Simulation summary

An In atom (bonded to 6 O; 3.89 Å from the defect) at an O vacancy holding one H (charge -1; as H on metal; the missing O was bonded to 3 In; nearest metals In at 1.7 Å, In at 1.9 Å, In at 2.3 Å, Zn at 3.0 Å and In at 3.8 Å) in indium zinc oxide (amorphous, 5 In per 1 Zn) was studied in r2SCAN (remark: such values missed their lab check, which had only other elements; a learned potential made the glass; it may ionize in a larger cell; metals trap two of the electrons, and in HSE06 such forms are almost never as stable as charge +1), where its C_Q(¹¹⁵In) equals 323 MHz and its asymmetry parameter of the nuclear quadrupole interaction equals 0.49.
Within r2SCAN, an In atom (with a share of the trapped electrons; neighbours O at 2.10, 2.13, 2.15 and 2.26 Å; nearest metal In at 2.67 Å; 4.56 Å from the defect) at interstitial H (charge -1; as a hydroxyl; nearest metals In at 2.6 Å, Zn at 2.6 Å, In at 2.6 Å, In at 2.9 Å and Zn at 2.9 Å) in indium zinc oxide (amorphous, 1 In per 1 Zn) (remark: such values missed their lab check, which had only other elements; a learned potential made the glass; metals trap two of the electrons, and in HSE06 such forms are almost never as stable as charge +1; includes a lasting rearrangement of the glass; the sign means little, as η is near 1) is found to have a C_Q(¹¹⁵In) of 189 MHz and an asymmetry parameter of the nuclear quadrupole interaction of 0.84.
Within LAK on r²SCAN geometries, an In atom (bonded to 5 O; 3.48 Å from the defect) at interstitial H (charge +1; as a hydroxyl; nearest metals In at 2.6 Å, In at 2.6 Å, Zn at 2.7 Å, In at 2.8 Å and In at 3.3 Å) in amorphous In-Ga-Zn-O (In:Ga:Zn = 10:1:1) (remark: such values missed their lab check, which had only other elements; a learned potential made the glass) is found to have a C_Q(¹¹⁵In) of 276 MHz.
Within r2SCAN, an In atom (bonded to 6 O at 2.11 to 2.19 Å) in amorphous In-Ga-Zn-O (In:Ga:Zn = 5:1:6) (quenched, defect-free, sample ID 7) (remark: such values missed their lab check, which had only other elements; a learned potential made the glass) is found to have a C_Q(¹¹⁵In) of 78 MHz and an asymmetry parameter of the nuclear quadrupole interaction of 0.63.